Measurements on the (001) surface of Al (Fm-3m) find a work function of 4.41 eV (fcc, (001) face). When the (001) surface of face-centered cubic Al (10.0 Å thick film) is calculated with DFT-PBEsol, the work function φ is 4.38 eV.
We ran r2SCAN+SOC on the (010) surface of ordered Hf0.5Ti0.5Si [Pmc21, no. 26] (10.3 Å thick film) and found that its work function φ is 3.98 eV.
When the (010) surface of Nb6AsP5 [Imm2, no. 44] (5.0 Å thick film) is calculated with DFT-r2SCAN, the work function φ is 4.52 eV.
When the (10-10) surface of Ba2TiNbS6 [P-3m1, no. 164] (5.8 Å thick film) is calculated with DFT-PBEsol, the work function φ is 3.74 eV.
When the (100) surface of Ru3Pt [Imm2, no. 44] (5.4 Å thick film) is calculated with DFT-r2SCAN, the work function φ is 4.75 eV.
We ran DFT-PBEsol on the (10-10) surface of BiPd [P63/mmc, no. 194] (7.4 Å thick film) and found that its work function φ is 4.38 eV.
We ran DFT-r2SCAN on a (001) slab of Ru2Al3 (about 7 Å thick, with copper in place of the outermost aluminum) and found that its work function φ is 4.72 eV.
When the (100) surface of PdPt [P4/nmm, no. 129] (8.2 Å thick film) is calculated with DFT (LDA), the work function φ is 5.51 eV.
When the (010) surface of PdAuSn8 [C222, no. 21] (17.3 Å thick film) is calculated with DFT-PBEsol, the work function φ is 4.06 eV.
When a 2D slab of TiSSe [P3m1, no. 156] (2-layer stack) is calculated with vdW-DF, the work function φ is 5.59 eV.
We ran DFT-r2SCAN on a (11-20) slab of AgAl3 (film thickness ~10 Å) and found that its work function φ is 4.16 eV.
When the (100) surface of ordered Ga0.5Al0.5Sb [P-4m2, no. 115] (6.5 Å thick film) is calculated with DFT-PBEsol (remark: doubtful), the work function φ is 4.75 eV.